Relaxed structures from a DFT study of an O vacancy near the interface of HfO2/SiO2 on Si(001)

They can include metastable forms and reference structures, such as a clean host or a free molecule. Learned potentials proposed many of the starting structures, and made any amorphous part.

A periodic cell (H8Hf66O259Si244), relaxed in HSE06:
577
Lattice="10.8885 10.8885 0 -10.8885 10.8885 0 1.0762 -0.3654 37.9438" pbc="T T T"
O -2.568 8.102 0.21
O -8.021 13.608 0.162
O 2.855 13.606 0.154
O -2.557 19 0.211
Si -1.429 9.258 0.262
Si -6.844 14.731 0.289
Si 4.036 14.726 0.278
Si -1.411 20.15 0.263
Si 1.607 1.724 0.428
Si 2.004 7.054 0.35
Si -6.777 9.385 0.432
Si 4.111 9.383 0.419
Si 1.601 12.603 0.424
Si 2.017 17.935 0.374
Si -3.694 6.972 0.508
Si -3.673 17.859 0.497
Si -1.699 3.574 0.629
Si -3.374 12.68 0.583
Si 7.526 12.684 0.578
Si -1.702 14.455 0.622
Si 0.249 8.145 1.539
Si 0.254 19.03 1.545
Si -8.053 10.938 1.627
Si 2.836 10.932 1.622
Si 3.027 5.463 1.699
Si 5.641 8.189 1.741
Si -2.403 10.897 1.718
Si 8.494 10.899 1.714
Si -5.208 13.664 1.665
Si 5.679 13.66 1.652
Si 3.036 16.34 1.712
Si -2.577 5.384 1.803
Si -5.252 8.194 1.76
Si -2.569 16.27 1.802
Si 0.112 2.759 1.861
Si 0.109 13.642 1.857
Si -1.097 6.793 2.99
Si -9.355 9.528 2.998
Si 1.53 9.528 2.995
Si 7.04 9.567 3.041
Si -6.61 12.264 2.981
Si 4.279 12.26 2.974
Si -1.093 17.678 2.994
Si 1.569 4.161 3.062
Si -6.545 6.792 3.127
Si 4.343 6.797 3.114
Si -3.85 9.57 3.053
Si 1.568 15.041 3.063
Si -1.097 1.287 3.192
Si -3.963 4.101 3.154
Si -1.1 12.174 3.191
Si -3.957 14.994 3.157
Si -2.536 2.703 4.43
Si 0.218 5.487 4.432
Si -7.974 8.184 4.383
Si -2.477 8.161 4.367
Si 2.915 8.185 4.377
Si -5.254 10.914 4.385
Si 5.636 10.911 4.378
Si -7.955 13.628 4.373
Si -2.535 13.592 4.432
Si 2.935 13.622 4.371
Si 0.22 16.372 4.435
Si -2.478 19.049 4.363
Si -5.242 5.46 4.533
Si -10.626 10.831 4.493
Si 0.261 10.831 4.492
Si -5.245 16.354 4.527
Si -1.152 4.089 5.762
Si 4.256 4.08 5.796
Si -3.827 6.831 5.796
Si 1.571 6.843 5.772
Si -6.6 9.539 5.755
Si -1.148 9.494 5.79
Si 4.289 9.539 5.751
Si 6.985 12.248 5.772
Si -9.278 12.258 5.779
Si -3.903 12.251 5.776
Si 1.611 12.256 5.779
Si -1.151 14.976 5.765
Si 4.255 14.965 5.797
Si -3.829 17.721 5.793
Si 1.571 17.729 5.775
Si -1.149 20.381 5.788
Si 0.216 2.726 7.121
Si 2.912 5.47 7.126
Si -5.223 8.187 7.129
Si 5.664 8.188 7.127
Si -2.522 10.883 7.106
Si 8.366 10.882 7.104
Si -5.248 13.617 7.133
Si 0.217 13.613 7.122
Si 5.641 13.613 7.131
Si 2.913 16.356 7.128
Si -2.492 5.445 7.155
Si 0.21 8.155 7.158
Si -7.934 10.904 7.151
Si 2.956 10.902 7.15
Si -2.494 16.334 7.153
Si 0.209 19.043 7.157
Si -1.17 1.359 8.463
Si -3.886 4.079 8.486
Si 1.562 4.113 8.479
Si -6.591 6.807 8.48
Si -1.142 6.804 8.527
Si 4.297 6.808 8.479
Si -9.316 9.527 8.487
Si -3.859 9.544 8.492
Si 1.574 9.527 8.488
Si 7.029 9.544 8.491
Si -1.169 12.248 8.465
Si -6.572 12.266 8.514
Si 4.317 12.264 8.514
Si -3.886 14.97 8.487
Si 1.562 15 8.48
Si -1.144 17.692 8.526
Si 2.954 2.783 9.826
Si -5.238 5.443 9.85
Si 5.65 5.445 9.85
Si -7.934 8.179 9.846
Si 2.955 8.179 9.847
Si 0.171 10.866 9.817
Si 11.059 10.866 9.816
Si -2.538 13.594 9.843
Si 8.35 13.593 9.842
Si 2.955 13.67 9.826
Si 0.212 5.439 9.874
Si -2.52 8.175 9.867
Si 8.367 8.175 9.867
Si -5.192 10.91 9.858
Si 5.696 10.909 9.859
Si 0.211 16.328 9.874
Si 1.563 1.377 11.059
Si 1.563 12.265 11.06
Si -1.202 4.082 11.182
Si -3.9 6.815 11.206
Si 1.587 6.819 11.205
Si 6.988 6.816 11.207
Si -6.532 9.532 11.185
Si 4.357 9.532 11.186
Si -1.202 14.972 11.183
Si 1.586 17.708 11.204
Si 4.317 4.104 11.258
Si -1.181 9.536 11.251
Si 9.707 9.537 11.251
Si -3.86 12.246 11.275
Si 7.028 12.245 11.275
Si 4.317 14.992 11.258
Si 0.175 2.651 12.418
Si -7.92 10.972 12.388
Si 2.969 10.972 12.389
Si 0.175 13.54 12.417
Si -2.55 5.461 12.558
Si 2.966 5.516 12.593
Si -5.206 8.179 12.619
Si 0.221 8.172 12.564
Si 5.683 8.18 12.621
Si -5.211 13.617 12.645
Si 5.677 13.617 12.644
Si -2.551 16.351 12.559
Si 2.966 16.405 12.592
Si 0.221 19.06 12.564
Si -2.557 10.848 12.684
Si 8.332 10.847 12.684
Si 1.531 4.042 13.69
Si -9.22 9.603 13.729
Si 1.668 9.604 13.729
Si 1.53 14.931 13.689
Si -1.158 6.815 13.912
Si -6.61 12.202 13.914
Si -1.102 12.21 13.91
Si 4.278 12.203 13.915
Si 9.787 12.209 13.91
Si -1.159 17.705 13.914
Si -6.636 6.923 14.035
Si 4.252 6.923 14.036
Si -3.878 15.013 14.009
Si 7.013 15.011 14.008
Si -3.883 9.478 14.136
Si 7.005 9.478 14.138
Si 0.044 5.178 15.048
Si 0.044 16.067 15.048
Si 0.562 0.184 15.146
Si 2.62 2.519 15.051
Si 0.562 11.074 15.146
Si 2.619 13.408 15.051
Si -2.164 2.966 15.168
Si -7.609 8.779 15.204
Si 3.279 8.78 15.205
Si -5.79 10.402 15.215
Si 5.099 10.403 15.216
Si -2.165 13.856 15.167
Si -5.034 5.768 15.297
Si 5.853 5.769 15.301
Si -2.646 7.844 15.45
Si 8.242 7.845 15.452
O 1.562 1.395 15.584
O -1.05 4.082 15.646
O 1.562 12.284 15.584
O -1.05 14.971 15.646
O -3.825 6.764 15.752
O 7.063 6.764 15.753
H 0.828 5.801 16.135
H 0.828 16.689 16.136
O 3.041 3.331 16.393
O 3.039 14.222 16.392
O 0.321 10.254 16.548
O -2.72 13.089 16.498
O 8.169 13.087 16.499
O 0.32 21.141 16.548
H -5.51 10.829 16.615
H 5.378 10.83 16.616
O 5.121 5.408 16.71
O 2.499 8.665 16.675
O 5.123 16.291 16.705
O 2.499 19.553 16.674
O -1.975 8.101 16.935
O -1.976 18.99 16.939
Si 1.292 9.373 17.521
Si 1.292 20.26 17.521
Si 2.579 3.393 17.94
Si 2.579 14.283 17.94
O -4.42 14.441 17.887
O 6.466 14.432 17.889
O -0.848 5.931 17.981
Si -3.031 13.617 17.993
Si 7.857 13.614 17.994
O -0.85 16.821 17.983
O 1.062 3.998 18.069
Si 5.309 4.651 18.114
O 1.062 14.886 18.071
Si 5.31 15.536 18.11
Si -1.095 7.519 18.179
O 0.341 8.26 18.205
Si -1.096 18.409 18.183
O 0.341 19.148 18.206
O -1.674 3.496 18.473
O -1.673 14.383 18.475
O 3.82 4.215 18.614
Si -0.394 4.51 18.633
O -8.233 12.801 18.558
O 2.661 12.802 18.555
O 3.82 15.106 18.613
Si -0.394 15.4 18.635
O -8.922 10.273 18.683
O 1.966 10.274 18.683
O -3.429 12.404 18.957
O 7.465 12.402 18.962
O -4.95 5.57 19.284
O 5.934 5.569 19.292
Si -8.832 11.662 19.514
Si 2.06 11.664 19.512
O -1.868 7.761 19.614
O -1.867 18.652 19.618
O 0.553 1.274 19.887
O 0.556 12.17 19.88
O -4.229 10.092 19.966
O 6.658 10.092 19.972
O -0.187 4.744 20.206
Si -3.362 11.45 20.243
O -0.187 15.636 20.207
Si 7.526 11.45 20.25
O -1.769 11.161 20.438
O 9.118 11.156 20.451
Si -4.52 5.199 20.802
Si -4.521 16.087 20.809
O -7.966 11.5 20.861
O 2.924 11.501 20.86
Si -0.505 11.935 21.047
Si -0.506 1.042 21.057
O -3.08 4.549 21.091
O -3.08 15.435 21.094
Si -1.697 7.999 21.211
Si -1.698 18.889 21.216
Hf -4.901 8.814 21.288
Hf 5.989 8.813 21.294
O -5.625 15.066 21.447
O 5.262 15.066 21.436
O -4.531 6.673 21.496
O 6.361 6.673 21.504
O -0.541 8.961 21.605
O -3.823 12.112 21.632
O 7.063 12.113 21.638
O -0.54 19.848 21.613
O 3.238 5.78 21.677
O 3.238 16.671 21.669
Hf -1.185 4.476 21.82
Hf -1.185 15.37 21.822
O -0.864 2.427 21.896
O -6.744 8.25 21.884
O 4.145 8.25 21.881
O -0.864 13.318 21.89
O -3.046 8.567 22.024
O 7.843 8.569 22.032
O -1.58 6.588 22.061
O 1.551 7.729 22.144
O -1.583 17.477 22.065
O 1.549 18.615 22.149
O 2.836 3.172 22.182
Si 3.874 4.391 22.207
O 2.839 14.06 22.175
Si 3.874 15.281 22.197
O 0.148 0.295 22.338
O 0.149 11.186 22.327
Si 3.008 7.212 22.372
Si 3.008 18.099 22.372
O -5.477 10.274 22.57
O 5.413 10.273 22.578
Hf -7.766 11.947 22.775
Hf 3.126 11.949 22.775
O 0.374 4.818 23.149
Hf 0.69 9.258 23.119
O 0.376 15.712 23.149
Hf 0.689 20.142 23.129
Hf -3.324 6.648 23.314
O -8.303 9.98 23.279
O 2.587 9.982 23.277
Hf -3.322 17.539 23.325
Hf -4.32 11.757 23.52
Hf 6.571 11.754 23.528
O -6.008 12.845 23.568
O 4.884 12.844 23.575
O 1.573 1.84 23.727
O 1.573 12.73 23.72
O -4.431 5.026 23.828
O -4.431 15.916 23.837
O 3.829 4.621 23.861
O -2.048 4.883 23.94
Hf -0.464 12.456 23.942
O 3.829 15.513 23.85
O -2.047 15.773 23.946
Hf -0.461 1.563 23.956
O 3.337 7.235 24.044
O -5.017 7.624 24.044
O -2.494 12.897 24
O 8.396 12.893 24.005
O 3.338 18.12 24.044
O 5.869 7.624 24.05
Hf -6.453 9.212 24.118
Hf 4.435 9.213 24.124
Hf 1.828 3.85 24.185
Hf 1.833 14.739 24.177
O 0.556 7.85 24.649
Hf -0.48 6.053 24.721
O -0.264 10.634 24.721
O 10.626 10.63 24.738
Hf -0.477 16.938 24.733
O 0.562 18.733 24.658
O -2.178 7.457 24.773
O -2.177 18.343 24.787
O -4.684 10.177 24.889
O 6.208 10.174 24.899
Hf 5.032 5.94 25.003
Hf -3.402 14.517 25.02
Hf 7.487 14.516 25.017
Hf 5.033 16.825 24.993
O -7.189 11.243 25.06
O 3.7 11.243 25.064
O 0.107 3.08 25.27
O 0.104 13.973 25.257
O 1.36 5.509 25.45
O -4.326 12.587 25.523
O 6.566 12.584 25.532
O 1.363 16.391 25.457
Hf -6.365 13.098 25.701
Hf 4.529 13.094 25.71
O 2.702 3.027 25.902
O 2.705 13.913 25.891
O -5.32 14.915 25.949
O 5.572 14.914 25.934
Hf 2.139 7.342 25.998
O -7.188 8.793 26.018
O 3.695 8.797 26.021
Hf 2.148 18.222 26.006
O -4.203 6.285 26.335
O 6.684 6.286 26.343
O 3.737 6.059 26.511
O -2.298 9.791 26.503
O 8.595 9.781 26.531
O 3.744 16.93 26.509
O -1.121 6.01 26.596
O -1.113 16.903 26.61
Hf -4.078 10.667 26.749
Hf -2.603 7.604 26.771
Hf 8.289 7.595 26.791
Hf -0.378 10.446 26.771
Hf 10.517 10.441 26.792
Hf 6.81 10.658 26.762
O 1.442 11.681 26.849
O 1.446 0.789 26.858
O -2.918 3.771 26.915
O 1.268 9.146 26.854
Hf -7.878 10.49 26.902
Hf 3.006 10.492 26.904
O -2.916 14.661 26.914
O 1.273 20.024 26.867
O -0.975 12.363 27.034
O 9.921 12.357 27.052
Hf 0.935 2.728 27.177
Hf 0.927 13.617 27.159
O -6.21 11.81 27.342
O 4.684 11.795 27.349
O -4.394 8.846 27.56
O 6.483 8.842 27.573
Hf -4.384 4.936 27.906
Hf -4.391 15.823 27.917
O -0.925 7.964 27.983
O -0.919 18.839 28.023
O 1.908 6.923 28.053
O 1.939 17.805 28.064
O -0.515 3.93 28.205
O -3.64 12.044 28.182
O 7.245 12.04 28.198
O -0.513 14.819 28.202
O 2.232 3.831 28.326
O 2.235 14.688 28.318
Hf -2.029 13.405 28.371
Hf 8.859 13.401 28.377
Hf 3.364 5.514 28.497
O -2.868 6.196 28.549
O -5.995 14.597 28.51
O 4.912 14.577 28.482
Hf 3.368 16.371 28.494
O -2.869 17.077 28.555
Hf -0.938 5.88 28.73
O -5.684 6.417 28.845
Hf -0.936 16.764 28.75
O 5.21 6.42 28.85
O -8.11 9.728 28.858
O 2.75 9.735 28.864
O -0.281 10.348 28.854
O 10.63 10.344 28.873
Hf 0.818 8.537 28.954
Hf 0.836 19.413 28.971
Hf -5.307 12.777 29.211
Hf 5.583 12.776 29.219
O 0.908 12.773 29.346
O 0.949 1.897 29.361
Hf -5.151 8.363 29.384
Hf 5.752 8.36 29.408
O -3.591 14.371 29.414
O 7.308 14.386 29.427
O -5.509 10.506 29.649
O 5.375 10.479 29.67
O -7.17 12.419 29.912
O 3.711 12.399 29.898
O 0.121 6.998 30.099
O 0.184 17.839 30.107
Hf 2.366 3.031 30.211
Hf 2.345 13.868 30.203
O -1.627 12.763 30.263
O 9.289 12.788 30.261
O 2.84 5.21 30.377
O -3.552 8.239 30.391
O 7.381 8.265 30.362
O 2.9 15.994 30.38
Hf -7.313 10.386 30.526
Hf 3.571 10.365 30.53
Hf -0.018 11.39 30.562
Hf 10.91 11.401 30.575
O -1.293 4.687 30.792
O -1.338 15.541 30.772
O -6.492 8.506 30.899
O 4.35 8.465 30.9
O 0.892 9.372 30.867
O 0.952 20.259 30.873
O -4.99 13.328 31.252
O 5.869 13.341 31.252
Hf -2.944 14.123 31.402
Hf 7.968 14.164 31.4
O 1.944 0.852 31.615
O 1.894 11.749 31.6
O 1.117 3.698 31.697
O 1.072 14.585 31.672
Si 7.737 8.426 31.929
O 3.619 3.469 31.988
Si -0.211 4.562 31.983
Si -3.24 8.42 31.958
Si -0.293 15.398 31.985
O -3.82 4.931 32.093
Hf 0.166 7.932 32.115
O 3.515 14.253 32.057
O -3.818 15.783 32.099
Hf 0.299 18.765 32.134
O -1.787 7.831 32.22
O -1.036 10.911 32.243
O -1.686 18.761 32.163
O 7.498 9.968 32.331
O 9.912 10.991 32.266
O 2.415 18.1 32.259
O -3.47 9.957 32.365
Hf 2.677 5.271 32.483
O 0.511 5.923 32.519
Si 4.815 13.426 32.498
Si -6.027 13.492 32.505
Hf 2.545 16.073 32.468
O 7.888 12.63 32.63
O 0.369 16.716 32.619
O 6.557 7.564 32.72
O 3.066 9.779 32.667
O -7.668 9.855 32.723
O -3.026 12.598 32.653
O -4.429 7.588 32.777
O 4.206 11.936 32.823
Si -2.478 11.123 32.938
Si 8.449 11.153 32.924
O -6.664 12.046 32.888
O 4.763 5.954 33
Hf -6.826 7.966 32.965
Hf 4.041 7.957 32.968
Si 2.68 11.322 32.981
Si -8.155 11.375 33.008
O 4.715 16.822 32.952
O -1.037 3.712 33.127
Si -4.529 5.928 33.109
Si 6.418 5.943 33.103
O -1.089 14.489 33.102
O 5.42 14.126 33.838
O 0.253 8.702 33.933
O -5.443 14.185 33.858
O 0.315 19.603 33.933
O 1.91 0.801 34.323
O 1.897 11.648 34.317
O 2.385 5.19 34.42
O 2.445 16.093 34.428
O -3.724 5.83 34.523
O 8.308 10.976 34.545
O -3.66 16.727 34.512
O -2.595 10.952 34.563
Si -0.875 3.48 34.775
O 3.306 7.637 34.775
Si -0.882 14.323 34.758
O 3.435 18.506 34.82
O 0.635 2.903 35.138
O 0.636 13.757 35.106
O 8.815 13.416 35.246
O 3.5 2.523 35.349
O -1.683 7.474 35.254
O -2.077 13.392 35.275
O 3.496 13.362 35.336
O -1.231 15.792 35.319
O -1.604 18.345 35.253
O -1.274 4.929 35.362
Si 2.375 6.457 35.418
Si -0.181 8.13 35.37
Si 5.118 13.637 35.377
Si -5.763 13.663 35.383
Si 2.46 17.347 35.444
Si -0.115 19.027 35.367
Si 1.964 1.959 35.468
Si -2.44 6.064 35.505
O -4.669 12.445 35.519
O 6.233 12.442 35.528
Si 1.958 12.809 35.458
Si -2.377 16.945 35.49
Si -3.056 12.128 35.571
Si 7.851 12.144 35.56
O 0.867 6.959 35.73
O 0.96 17.881 35.736
O -0.107 9.211 36.609
O -5.438 14.664 36.63
O 5.429 14.655 36.614
O -0.072 20.103 36.613
O 1.884 1.248 36.921
O 2.839 5.923 36.884
O 1.873 12.117 36.919
O 2.884 16.786 36.909
O -3.074 6.017 36.997
O -3.013 16.889 36.981
O -2.729 11.677 37.076
O 8.195 11.694 37.061
H -0.142 3.632 37.245
H -5.05 9.593 37.168
H 5.835 9.6 37.159
H -0.146 14.51 37.236
O -6.783 7.89 37.901
O 4.105 7.889 37.88
